First-principles data

a-HfO$_{2}$ (6.7 OH/nm²), trichloro(cyclopentadienyl)hafnium adsorbed on a full inhibitor layer of acetylacetone (enol) (bound by Hacac + OH* → C5H7O2* + H2O; 3.3 per nm²), lateral cell area 1.19 nm², under 10 Pa of gas
functional: transition-state theory on ωB97M-V//r2SCAN+rVV10
remark: not checked against measurements; one patch of a glass that a learned potential made; with estimated vibrations
log10 of the fractional coverage of physisorbed or chemisorbed intact molecules in equilibrium with the gas at 250 °C, not counting reactions: -8.2

bare W(110), SiH2I2 adsorbed on a full inhibitor layer of aniline (bound by aniline → C6H6N* + ½ H2; 2.7 per nm²), less one molecule per cell,, 1.48 nm² cell, gas at 10 Pa
functional: transition-state theory on rev-vdW-DF2//r2SCAN+rVV10
remark: not checked against measurements; with estimated vibrations
log10 of the fractional coverage of physisorbed or chemisorbed intact molecules in equilibrium with the gas at 400 °C, not counting reactions: 0.0

clean (100) surface of TiN, MoCl5 adsorbed on a full inhibitor layer of p-toluidine (bound by toluidine → C7H8N* + ½ H2; 5.6 per nm²), lateral cell area 1.78 nm², under 10 Pa of gas
functional: transition-state theory on optB88-vdW//r2SCAN+rVV10
remark: not checked against measurements; the adsorbed precursor is ionized, so this holds only at about one per cell; with estimated vibrations
log10 of the fractional coverage of physisorbed or chemisorbed intact molecules in equilibrium with the gas at 400 °C, not counting reactions: -4.3

bare Cu(111), bis(cyclopentadienyl)dimethylhafnium adsorbed on a full inhibitor layer of 3-hexyne (bound by hexyne → C6H9* + ½ H2; 2.7 per nm²), 1.48 nm² cell, gas at 10 Pa
functional: transition-state theory on r2SCAN+rVV10
remark: not checked against measurements; with estimated vibrations
log10 of the fractional coverage of physisorbed or chemisorbed intact molecules in equilibrium with the gas at 250 °C, not counting reactions: -9.2

bare ruthenium(0001), tetrakis(dimethylamido)hafnium adsorbed on a full inhibitor layer of 1-octanethiol (bound by OctSH → C8H17S* + ½ H2; 5.7 per nm²), lateral cell area 1.57 nm², under 10 Pa of gas
functional: transition-state theory on r2SCAN+rVV10
remark: not checked against measurements; with estimated vibrations
log10 of the fractional coverage of physisorbed or chemisorbed intact molecules in equilibrium with the gas at 250 °C, not counting reactions: -11.3

amorphous Al2O3 with 7.2 F per nm², tetrakis(tert-butoxo)hafnium adsorbed, 2.22 nm² cell, gas at 10 Pa
functional: transition-state theory on HSE06-D3(BJ)//r2SCAN+rVV10
remark: not checked against measurements; includes a rearrangement of the surface; one patch of a glass that a learned potential made; the slab has a lower form
log10 of the fractional coverage of physisorbed or chemisorbed intact molecules in equilibrium with the gas at 250 °C, not counting reactions: 0.0

hydroxylated m-ZrO$_{2}$($\bar{1}$11), bridging OH coverage 4.5 nm⁻², (2,4-dimethylpentadienyl)(ethylcyclopentadienyl)ruthenium adsorbed, lateral cell area 1.33 nm², under 10 Pa of gas
functional: transition-state theory on r2SCAN+rVV10
remark: not checked against measurements
log10 of the fractional coverage of physisorbed or chemisorbed intact molecules in equilibrium with the gas at 250 °C, not counting reactions: -5.0

β-Si$_{3}$N$_{4}$(0001) with Cl and NH coverages of 6.0 and 6.0 nm⁻², MoF6 adsorbed, lateral cell area 1.50 nm², under 10 Pa of gas
functional: transition-state theory on rev-vdW-DF2//r2SCAN+rVV10
remark: not checked against measurements
log10 of the fractional coverage of physisorbed or chemisorbed intact molecules in equilibrium with the gas at 250 °C, not counting reactions: -10.2

a-SiO$_{2}$ (4.1 OH/nm²), (ethylcyclopentadienyl)(pyrrolyl)ruthenium adsorbed on a full inhibitor layer of (dimethylamino)trimethylsilane (bound by SiMe3(NMe2) + H* → SiC3H9* + C2H7N; 2.8 per nm²), less one molecule per cell,, lateral cell area 1.45 nm², under 10 Pa of gas
functional: transition-state theory on optB88-vdW//r2SCAN+rVV10
remark: not checked against measurements; one patch of a glass that a learned potential made; the slab has a lower form; with estimated vibrations
log10 of the fractional coverage of physisorbed or chemisorbed intact molecules in equilibrium with the gas at 250 °C, not counting reactions: -5.6

bare cobalt(0001), H2O adsorbed on a full inhibitor layer of ethanol (bound by EtOH → C2H5O* + ½ H2; 5.4 per nm²), lateral cell area 1.47 nm², under 10 Pa of gas
functional: transition-state theory on optB88-vdW//r2SCAN+rVV10
remark: r2SCAN+rVV10 missed its lab check on layers' densities and losses; includes a rearrangement of the surface
log10 of the fractional coverage of physisorbed or chemisorbed intact molecules in equilibrium with the gas at 250 °C, not counting reactions: -13.2

amorphous MoO3 with 4.1 OH per nm² (a model of molybdenum's native oxide), carrying the product of O-H* + Ru(acac)2(CO)2 → O-Ru(acac)(CO)2* + Hacac, H2 adsorbed, lateral cell area 1.46 nm², under 10 Pa of gas
functional: transition-state theory on rev-vdW-DF2//r2SCAN+rVV10
remark: not checked against measurements; one patch of a glass that a learned potential made; the precursor's own reaction is doubtful
log10 of the fractional coverage of physisorbed or chemisorbed intact molecules in equilibrium with the gas at 250 °C, not counting reactions: -7.8

Si$_{0.5}$Ge$_{0.5}$(100) carrying OH on the Si and H on the Ge of each dimer, alternately on either side of the row, HfCl4 adsorbed on a full inhibitor layer of (dimethylamino)trimethylsilane (bound by SiMe3(NMe2) + H* → SiC3H9* + C2H7N; 3.3 per nm²), less one molecule per cell,, lateral cell area 1.22 nm², under 10 Pa of gas
functional: transition-state theory on ωB97M-V//r2SCAN+rVV10
remark: not checked against measurements; one random arrangement of the alloy; with estimated vibrations
log10 of the fractional coverage of physisorbed or chemisorbed intact molecules in equilibrium with the gas at 250 °C, not counting reactions: -1.0